r2SCAN with semicore states run on amorphous In-Ga-Zn-O (In:Ga:Zn = 2:2:1), O atom (bonded to 2 In, 1 Ga and 1 Zn at 1.94 to 2.34 Å), melt-quench model no. 1, without defects (remark: such values missed their lab check; a learned potential made the glass; the sign means little, as η is near 1) finished: quadrupole coupling C_Q of ¹⁷O = 3.53 MHz
r2SCAN run on amorphous In-Ga-Zn oxide (In:Ga:Zn = 2:1:2), O atom (bonded to 2 In and 2 Zn at 2.07 to 2.16 Å), defect-free, quenched sample 1 (remark: such values missed their lab check; a learned potential made the glass) finished: quadrupole coupling C_Q of ¹⁷O = -1.65 MHz, field-gradient asymmetry η = 0.52